First-principles data

r2SCAN run on Mg₃MnCoNi (space group F4̄3m), (110) face finished: work function φ = 3.33 eV
r2SCAN run on CeMnFeB₆ (space group C2/m), (011) face finished: work function φ = 4.06 eV
r2SCAN run on Fe₄Rh₃Pd (space group P4/mmm), (104) face finished: work function φ = 4.71 eV
PBEsol run on monoclinic Co₃Se₄, (201̄) face finished: work function φ = 4.85 eV